Calculated properties

YScPtPd in F-43m; HSE06 hybrid DFT; calculated VBM–CBM gap 0.00 eV
ordered Mg<sub>0.2</sub>Zn<sub>0.8</sub>O in I4/mmm, tetragonal; r2SCAN meta-GGA; κ<sub>l</sub>,avg (300 K) 11.01 W/mK; κ<sub>lat</sub> ⊥ c at 300 K 11.57 W/mK; lattice thermal conductivity (κ<sub>xx</sub> + κ<sub>yy</sub> + κ<sub>zz</sub>)/3 at 300 K with one isotope per element 11.14 W/mK